r²SCAN+rVV10 gives monoclinic C₄₀H₂₆K₂O₈ [C2/c] a distance to the next valence band of 0.00 eV.
r²SCAN+rVV10 predicts that monoclinic KLiPbCl₄ [P2₁/m] has a distance to the next valence band of 0.00 eV.
DFT (r2SCAN) gives hexagonal MgCuP [P6₃mc] a distance to the next valence band of 0.00 eV.
DFT (r2SCAN) predicts that trigonal YScCF₂ [P3m1] has a distance to the next valence band of 0.00 eV.
DFT (r2SCAN) gives monoclinic K₂LiNbO₄ [C2/m] a distance to the next valence band of 0.00 eV.
DFT (r2SCAN) gives monoclinic AlAsO₄ [P2₁] a distance to the next valence band of 0.11 eV.
r²SCAN+rVV10 gives triclinic C₁₂H₁₂AgN₃O₅ [P1̄] a distance to the next valence band of 0.04 eV.
r²SCAN+rVV10 gives monoclinic C₁₀H₁₇NO₅S [C2] a distance to the next valence band of 0.07 eV.
r²SCAN+rVV10 predicts that In5ICl4 [C2/m] has a distance to the next valence band of 1.05 eV.
r²SCAN+rVV10 predicts that monoclinic Sr₆AsN₂I₃ [C2/m] has a distance to the next valence band of 0.00 eV.
DFT (r2SCAN) gives rhombohedral Na₃PtGa₃O₈ [R3̄m] a distance to the next valence band of 0.00 eV.
DFT (r2SCAN) gives tetragonal Zn₄OF₆ [P4₂/nmc] a distance to the next valence band of 0.00 eV.
r²SCAN+rVV10 predicts that orthorhombic Cs₂NiAs₂ [Cmcm] has a distance to the next valence band of 0.37 eV.
r²SCAN+U predicts that triclinic Fr₆NiSi₂O₈ [P1̄] has a distance to the next valence band of 0.01 eV.
DFT (r2SCAN) predicts that tetragonal CaPb₃Cl₄F₄ [P4mm] has a distance to the next valence band of 0.03 eV.
DFT (r2SCAN) gives monoclinic Na₂HfSe₃ [C2/m] a distance to the next valence band of 0.00 eV.
r²SCAN+rVV10 predicts that Ca3CdBr6Cl2 [C2/m] has a distance to the next valence band of 0.00 eV.
DFT (r2SCAN) predicts that monoclinic Ag₂AsS₂ [Pc] has a distance to the next valence band of 0.13 eV.
r²SCAN+rVV10 predicts that monoclinic C₁₂H₁₁N₃O₄ [P2₁] has a distance to the next valence band of 0.00 eV.
DFT (r2SCAN) gives FrSc5S8 [C2/m] a distance to the next valence band of 0.00 eV.
DFT (r2SCAN) predicts that La3Al5S12 [Ia-3d] has a distance to the next valence band of 0.00 eV.
DFT (r2SCAN) gives orthorhombic Cs₂BrClF₈ [Immm] a distance to the next valence band of 0.41 eV.
DFT (r2SCAN) gives tetragonal Li₂BaS₂ [I4/mmm] a distance to the next valence band of 0.22 eV.
r²SCAN+rVV10 gives monoclinic In₂Ta₃Cl₉ [C2/m] a distance to the next valence band of 1.09 eV.